Computed values

crystal	space group	case	method	remark	density of states within about 0.2 eV of the Fermi level [states/eV per atom]
rhombohedral Mg4RhPd2Au	No. 166	(11-20)-oriented surface, 4.5 Å thick film	DFT-PBEsol	doubtful	0.204
monoclinic Pd2Te2SeS	No. 4	(100)-oriented surface, 12.2 Å thick film	DFT-PBEsol	-	0.431